Calculated properties

Calculations on an atomically thin sheet of HfPtSSe3 in Pm, monoclinic (layer count 2) with LDA yield a harmonic mean of the directional hole effective masses of 0.527 m₀.